Calculated properties

adsorbate-free Al (111) facet, surface Al atom (bonded to 6 Al, and to Cl of the adsorbate; 0.4 Å above the adsorbate-free surface's top heavy atom; one of 2 alike) beside reacted Cl2 (split into 2 × Cl (on Al)), surface coverage 0.91 nm⁻² | r2SCAN on r2SCAN+rVV10 geometries (remark: other products may be lower) | Al Bader charge (ground state): 0.85 e | Bader charge on Al in the core-hole state, including the charge of the hole: -0.36 e
isolated Hf adatom at a close-packed step edge of Nb(110) | RPBE (remark: the slab's magnetism may be an artefact) | adsorption energy difference between the foot of the step and the terrace (step minus terrace, negative if the step is favored): -1.143 eV
rhombohedral bismuth selenide (R-3m, rhombohedral), Al_i | r2SCAN+rVV10 | QTAIM charge of the Al atom with the defect in the +3 charge state: 2.26 e
a-InGaZnO (In:Ga:Zn = 2:3:1), Ga atom (bonded to 4 O at 1.84 to 1.88 Å), defect-free quenched configuration #4 | r2SCAN with semicore states (remark: such values missed their lab check; a learned potential made the glass) | C_Q(⁷¹Ga): 12.5 MHz
(2,4-dimethylpentadienyl)(ethylcyclopentadienyl)ruthenium adsorbed on bare θ-TaN(0001), ending in Ta, undissociated, 1.12 molecules/nm² | r2SCAN+rVV10 (remark: the program warned about an electronic state; partly dissociated, with a bond stretched by over 18%; the surface is metastable, as it has a lower form; at best metastable, as a reacted form is lower in r2SCAN+rVV10) | Q_Bader(adsorbate), net: -2.97 e
BPSG with an atomic ratio B:P:Si = 3:2:14 (modeled as Si28B6P4O75), reaction P-O + CH3OH → P-OCH3 + H-O of one molecule with one P-O bond, one scissile bond (1.56 Å, chosen for a low TS), attacked P center bound to 4 O, leaving-group O to 1 P and 1 Si at 147° to the scissile bond | r2SCAN on r2SCAN+rVV10 geometries (remark: the same calculation in r2SCAN+rVV10 missed its lab check on reaction energies; the glass is a bond-switching model) | ΔrE relative to the infinitely separated molecule and glass, negative if exoergic: -0.30 eV
m-HfO2(-111) surface with mixed hydroxylation, 2.3 bridging and 2.3 terminal OH per nm², reaction O-SiH2(NEt2)* + H2O → O-SiH2(OH)* + HNEt2 (co-reactant's ligand exchange; following O-H* + SiH2(NEt2)2 → O-SiH2(NEt2)* + HNEt2; the grafted Si is bonded to one O of the surface), periodic surface cell, 1.31 nm² | rev-vdW-DF2//r2SCAN+rVV10 (remark: r2SCAN+rVV10 missed its lab check on barriers; a higher saddle may lie on the way; the barrier may be largely the molecule's release from another site) | Ea from the adsorbed state: 0.67 eV | transition state energy with respect to the isolated reactants: -0.45 eV | Eb,rev from an intermediate state: 0.41 eV | overall barrier height, largest energy difference between any state and a later, higher one, counting desorption: 0.67 eV
bare Ta(110), ordered monolayer of the phosphonic acid C11H25O3P (R-PO(OH)2 → RPO3H* + ½ H2, R = undecyl), 3.72 molecules per nm², 2 per cell | BEEF-vdW on rev-vdW-DF2 geometries (remark: this kind of calculation missed its lab check; such changes were mostly too negative) | work function shift relative to the uncoated surface: -2.30 eV
amorphous In-Ga-Zn oxide (In:Ga:Zn = 1:4:1), O atom (bonded to 1 In and 2 Ga; 2.62 Å from the defect) at interstitial H (charge +1; as a hydroxyl; nearest metals Ga at 2.5 Å, Ga at 2.5 Å, Ga at 2.8 Å, Ga at 2.8 Å and In at 3.0 Å) | r²SCAN (remark: not checked against measurements; a learned potential made the glass; without the cell's charged background, about 0.2 eV higher per unit of positive charge; with the core hole its sign may differ) | O 1s XPS binding energy shift (initial-state approximation) referenced to the mean of all O sites in the defect-free film: -0.66 eV | initial-state ΔBE(O 1s) vs. the same atom without the defect: 0.04 eV
gaseous AlCl2(hfac), name: dichloro(hexafluoroacetylacetonato)aluminium | binary-encounter-Bethe (BEB) theory on G0W0 levels//ωB97X-D3(BJ) (remark: not checked against measurements) | total EI cross section (100 eV): 25.5 Å² | total EI cross section (200 eV): 22.0 Å² | total EI cross section (500 eV): 13.8 Å² | total EI cross section (1000 eV): 8.63 Å²
As substituting for Ga in free-standing monolayer GaSe | dielectric-dependent range-separated hybrid r2SCAN (remark: such values missed their lab check) | (+2/+1) charge transition level above the VBM: 0.46 eV | (+2/+1) charge transition level below the CBM: 3.28 eV | position of the +2/+1 defect transition level relative to E_vac: -6.34 eV | (+1/0) charge transition level above the VBM: 1.08 eV | donor ionization energy (+1/0): 2.65 eV | position of the +1/0 defect transition level relative to E_vac: -5.71 eV
GaN(10-10) (initially clean) + 4.1 HBr(ads) per nm², 0.99 nm^2 surface supercell | HSE06//r2SCAN+rVV10 | vacuum level shift relative to the unmodified surface, referenced to the electrostatic potential deep in the slab: 1.31 eV